DFT results

Within r2SCAN shifted to the HSE06 gap, Li2AgHgF8 in P-1 is found to have a refractive index at long wavelengths of 1.95, an electronic permittivity of 3.79, a refractive index at 589 nm of 2.79, a birefringence at long wavelengths of 0.868, a birefringence at 589 nm of 2.552 and an onset of direct absorption at 1 per μm of 2.25 eV.

Within r2SCAN shifted to the HSE06 gap, SrMgF4 (strontium magnesium fluoride) in P21/c is found to have a refractive index at long wavelengths of 1.43, an electronic permittivity of 2.04, a refractive index at 589 nm of 1.43, a birefringence at long wavelengths of 0.014, a birefringence at 589 nm of 0.015 and a Abbe number of 110.

Cr3Cl5F in Cmmm was studied in r2SCAN+U+rVV10 shifted to the HSE06 gap, where its refractive index at long wavelengths equals 1.83, its electronic permittivity equals 3.35, its refractive index at 589 nm equals 1.88, its birefringence at long wavelengths equals 0.062, its birefringence at 589 nm equals 0.050 and its Abbe number equals 19.

Within r2SCAN+rVV10 shifted to the HSE06 gap, YGaCl4 in C2/c is found to have a refractive index at long wavelengths of 1.88, an electronic permittivity of 3.53, a refractive index at 589 nm of 1.93, a birefringence at long wavelengths of 0.039, a birefringence at 589 nm of 0.046 and a Abbe number of 24.